Compound, System, Method, Remark, Result
unsupported 5-cation-layer Hf0.5Zr0.5O2 (111) slab cleaved from the monoclinic P21/c phase, "Hf planes alternating with Zr planes, H2O coverage: 4 per 49 Å² cell on each face", r2SCAN+rVV10, not checked against measurements; sensitive to the arrangement of H, mean bond length in cation layer 1 (counted from the face with the higher vacuum level) 2.136 Å; mean bond length in cation layer 2 (counted from the face with the higher vacuum level) 2.131 Å; mean bond length in cation layer 3 (counted from the face with the higher vacuum level) 2.133 Å; mean bond length in cation layer 4 (counted from the face with the higher vacuum level) 2.131 Å; mean bond length in cation layer 5 (counted from the face with the higher vacuum level) 2.137 Å
a free-standing (001) film of 4 cation layers cut from polar orthorhombic (Pca21) HfO2, "polar axis c, with 1 × (F⁻ added on the positive face and O replaced by F on the negative face) per 26 Å² cell", r2SCAN+rVV10, not checked against measurements, mean bond length in cation layer 1 (counted from the polarization's positive face) 2.058 Å; mean bond length in cation layer 2 (counted from the polarization's positive face) 2.138 Å; mean bond length in cation layer 3 (counted from the polarization's positive face) 2.132 Å; mean bond length in cation layer 4 (counted from the polarization's positive face) 2.086 Å
a free-standing (111) film of 3 cation layers cut from monoclinic (P21/c) ZrO2, with 4 × (O replaced by 2 F) on each face per 49 Å² cell, r2SCAN+rVV10, not checked against measurements, "mean bond length in cation layer 1 (counted from the surface, mean of both faces) 2.099 Å; mean bond length in cation layer 2 (counted from the surface, mean of both faces) 2.146 Å"